First-principles data

Compound, Symmetry, System, Functional, Remark, Result
O3-NaCoO2, R-3m, "(11-20) surface, 4.3 Å film", r2SCAN, "doubtful: the run may have ended in a false, metastable or unconverged electronic or spin state", electron affinity χ 4.39 eV
SnIn₂GeTe₄, P2/m, "Bi replacing Te (next to 2 Ge, 3 In and 1 Sn), 12.5% Bi-doped", r2SCAN, -, length of lattice vector a 7.591 Å; length of lattice vector b 4.377 Å; length of lattice vector c 7.593 Å; mean distance between the dopant and its 6 nearest neighbours 3.082 Å; atomic volume change ΔΩ/Ω0 -0.111 %